Computed values

| Crystal | Space group | System | measured | Method | Result |
|---|---|---|---|---|---|
| β-Mg2P2O7 | - | - | - | LDA | theoretical electronic band gap 5.5 eV |
| Cu2ZnSnS4 | I-4 | +1.2% biaxial strain in the (001) plane | unstrained Cu2ZnSnS4 (I-4): a = 5.434, c = 10.838 Å (single crystal, off-stoichiometric, Cu/(Zn+Sn)=0.99, Zn/Sn=0.90); unstrained Cu2ZnSnS4 (tetragonal, I-4): density 4.49 g/cm³ (directly measured density) | r2SCAN | a-axis lattice constant 5.479 Å; c lattice constant 10.66 Å; crystal density 4.560 g/cm^3; average nearest-neighbour interatomic distance 2.330 Å; distance from tin to the closest atom in its first coordination shell 2.444 Å; longest Sn–neighbour distance in the first coordination sphere 2.444 Å |
| NaTlIn2Cl4 | P2/m | - | - | r2SCAN+rVV10 | volume per atom 29 Å^3/atom |
| orthorhombic NbMo2In9 | Fmmm, no. 69 | - | - | WC | theoretical electronic band gap 0.0 eV |